Compound & Symmetry & System & Method & Eg (HSE06) of the input bands [eV] \\
\hline
BiInS₃ & P2₁/m & temperature: 600, bands: hse06, carriers: electrons, doping: 19 & r²SCAN's bands fitted to HSE06's (without spin-orbit coupling) & 1.96 \\
lanthanum silver oxysulfide (LaAgOS) & P4/nmm & temperature: 900, bands: hse06, carriers: holes, doping: 19 & r²SCAN's bands fitted to HSE06's (without spin-orbit coupling) & 2.38 \\
Bi₂TeS₂ & R3̄m & temperature: 600, bands: hse06, carriers: electrons, doping: 19 & r²SCAN's bands fitted to HSE06's (without spin-orbit coupling) & 1.67 \\
OsSbTe & P2₁/c & temperature: 300, bands: hse06, carriers: electrons, doping: 19 & r²SCAN's bands fitted to HSE06's (without spin-orbit coupling) & 1.43 \\
CdGaSbS & R3m & temperature: 300, bands: hse06, carriers: electrons, doping: 18 & r²SCAN's bands fitted to HSE06's (without spin-orbit coupling) & 0.87 \\
SrBi2Te4 & R-3m & temperature: 600, bands: hse06, carriers: electrons, doping: 19 & r²SCAN's bands fitted to HSE06's (without spin-orbit coupling) & 1.00 \\
Cu₂Ga₂TeSe₃ & C2 & temperature: 900, bands: hse06, carriers: holes, doping: 19 & r²SCAN's bands fitted to HSE06's (without spin-orbit coupling) & 1.30 \\
Bi₄Te₃S₃ & R3m & temperature: 600, bands: hse06, carriers: holes, doping: 19 & r²SCAN's bands fitted to HSE06's (without spin-orbit coupling) & 0.57 \\